Computed values

When the hydrolysis in liquid water of the Si–O linkage of a Si(OSiH3)2(CH3)-OSiH3 cluster representing a low-dielectric-constant organosilicate (extra explicit H2O: 3, medium: pure water, mechanism: associative) is calculated with LC-ωPBE-D3(BJ)/SMD//B3LYP-D4 (remark: this method missed its lab check; in ωB97M-V/SMD it lies below a neighboring minimum, so is no barrier from that side), the ΔG(separated reactants → TS2) at 25 °C (H transfer) is 103.1 kJ mol⁻¹. We ran LC-ωPBE-D3(BJ)/SMD//B3LYP-D4 on the H2PO4⁻-induced splitting of the Al–O bond in a water-solvated aluminum silicate cluster (Al(OH)2(H2O)-OSi(OH)3) (3 additional explicit water molecules, 1 M etchant, pathway in which the metal first binds the incoming group) (remark: this method missed its lab check; in ωB97M-V/SMD it lies below a neighboring minimum, so is no barrier from that side; includes the metal's uptake of water; the metal may hold too few waters; forms with a further bridge, which can be much lower, were left out) and found that its ΔG(separated reactants → TS2) at 25 °C (H transfer) is -31.0 kJ mol⁻¹. We ran LC-ωPBE-D3(BJ)/SMD//B3LYP-D4 on the aqueous cleavage of the Si-O bond of Si(OH)3-OAl(OH)2(H2O) (a cluster model of a silicate of Al) by water (helped by H3PO4) (3 further explicit waters, etchant at 1 mol/L, associative path) (remark: this method missed its lab check; in ωB97M-V/SMD it lies below a neighboring minimum, so is no barrier from that side; includes the metal's uptake of water; the metal may hold too few waters; forms with a further bridge, which can be much lower, were left out) and found that its ΔG(separated reactants → TS2) at 25 °C (H transfer) is 44.1 kJ mol⁻¹. We ran ωB97M-V/C-PCM//B3LYP-D4 on Si(OH)2F–OSiH3 + H3O⁺(aq) (Si–O acid hydrolysis, SiO2 cluster model) (plus 6 explicit H2O, etchant conc. 1 M, proceeding associatively) (remark: this method missed its lab check; in ωB97M-V/SMD it lies below a neighboring minimum, so is no barrier from that side; probably too high, as the hydronium must stay beside the bond) and found that its ΔG(separated reactants → TS2) at 25 °C (H transfer) is 76.8 kJ mol⁻¹ and its ΔG(TS3, 2 H transfers) vs. separated reactants at 25 °C is 78.3 kJ mol⁻¹. We ran r2SCAN-D4/SMD//B3LYP-D4 on Sn-O bond scission in Sn(OH)3-OSi(OH)3 (Sn silicate cluster model) by aqueous HF in the presence of H3O⁺ (explicit solvation by 3 extra waters, 1 molar etchant in preassociated form, bond from metal to entering group formed first) (remark: this method missed its lab check; in ωB97M-V/SMD it lies below a neighboring minimum, so is no barrier from that side; includes the metal's uptake of water; the metal may hold too few waters; forms with a further bridge, which can be much lower, were left out) and found that its ΔG(separated reactants → TS2) at 25 °C with 2 H transfers in TS2 is -73.1 kJ mol⁻¹. We ran ωB97M-V/SMD//B3LYP-D4 on the wet-etch step in which aqueous HF2⁻ and NH4⁺ together break the Ge-O bond of the GeO2 model Ge(OH)3-OGe(OH)3 (extra explicit H2O: 3, etchant: 1 mol/L, preassociated, mechanism: associative) (remark: this method missed its lab check; in ωB97M-V/SMD it lies below a neighboring minimum, so is no barrier from that side) and found that its ΔG(separated reactants → TS2) at 25 °C (H transfer) is 4.3 kJ mol⁻¹. When the aqueous cleavage of the B-N bond of B(OH)2-NHBH2 (a cluster model of boron nitride) by HF with H3O⁺ (extra explicit H2O: 3, etchant: 1 mol/L, preassociated, mechanism: associative) is calculated with ωB97M-V/C-PCM//B3LYP-D4 (remark: this method missed its lab check; in ωB97M-V/SMD it lies below a neighboring minimum, so is no barrier from that side), the ΔG(separated reactants → TS2) at 25 °C (H transfer) is 39.9 kJ mol⁻¹. When hydrolytic cleavage of the silicon–carbon bond of the low-k organosilicate model compound Si(OSiH3)(OH)2-CH3 by H3O⁺ in aqueous acid (3 additional explicit water molecules, 1 M etchant, dissociative pathway) is calculated with PBE0-D3(BJ)/SMD//B3LYP-D4 (remark: this method missed its lab check; no saddle was found, so a constrained structure stands in for it; in ωB97M-V/SMD it lies below a neighboring minimum, so is no barrier from that side; probably too high, as the hydronium must stay beside the bond), the G(TS2) − G(separated reactants) for the Si–O bond-forming and H-transfer step at 25 °C is 155.7 kJ mol⁻¹.